First-principles data

amorphous InGaZnO4 (cooled at 3 K/ps), O atom (of a hydroxyl; neighbours Ga at 1.89 Å (which has 4 O), Zn at 2.03 Å (4 O), Zn at 2.13 Å (5 O); H at 1.018 Å; 1.02 Å from the defect) at interstitial H (charge +1; as a hydroxyl; nearest metals Ga at 2.2 Å, Zn at 2.4 Å, Zn at 2.4 Å, Zn at 2.5 Å and In at 2.7 Å), 1 eV broadening, energy scale calibrated to ZnO's measured peak | r2SCAN with half a core hole (remark: such values missed their lab check; a learned potential made the glass) | onset of the O K-edge absorption (where the cross-section reaches 0.25 Mb) 534.20 eV | centroid of the O K-edge absorption (over 528 to 548 eV) 540.78 eV | peak energy of the O K-edge absorption (the only peak) 541.4 eV
a-InGaZnO (In:Ga:Zn = 3:2:1), O atom (neighbours Ga at 1.88 Å (which has 4 O), Ga at 1.88 Å (4 O), Ga at 2.05 Å (5 O)), pristine, quenched model 3, 1 eV broadening, energies calibrated against the measured ZnO peak | r2SCAN with a full core hole (remark: such values missed their lab check; a learned potential made the glass) | onset of the O K-edge absorption (where the cross-section reaches 0.25 Mb) 532.53 eV | centroid of the O K-edge absorption (over 528 to 548 eV) 538.73 eV | peak energy of the O K-edge absorption (1st of 2 peaks) 534.1 eV | peak energy of the O K-edge absorption (2nd of 2 peaks) 538.2 eV